DFT results

Ga7NP3As3 (space group R3m)
functional: r2SCAN meta-GGA
lattice constant a: 3.841 Å
lattice constant c: 65.73 Å
density: 4.862 g/cm³
mean distance to the nearest neighbour: 2.299 Å

CuAgRhTa (space group F-43m), in the unit cell of TaRhCoCu
functional: HISS
theoretical band gap: 0.00 eV

MgAl2O4 (space group Cmcm), +1% uniaxial strain along [001], other dimensions held
functional: GGA-PBEsol
energy relative to the unstrained cell: 1.048 meV/atom
uniaxial stress, positive in tension: 3.864 GPa

Zn6SeTe5 (space group P-4m2)
functional: optB86b-vdW
theoretical band gap: 1.13 eV

K2Rb2CsH5 (space group C2/m)
functional: GGA-PBEsol
theoretical smallest direct gap: 2.624 eV

OsSi4P4 (space group P1)
functional: GGA-PBEsol
theoretical band gap: 1.29 eV

Al2BiScO6 (space group R3)
functional: GGA-PBEsol
energy of formation: -2.75 eV per atom

Rh7Sn (space group Fm-3m)
functional: PET-MAD-S 1.6 (machine-learned potential)
lowest optical phonon at the zone centre (negative if imaginary): 101.4 cm⁻¹